Simulation summary

At the DD-RSH-CAM level, In$_2$GeBr$_2$I$_2$ in #12 shows a calculated minimum vertical band gap of 1.718 eV.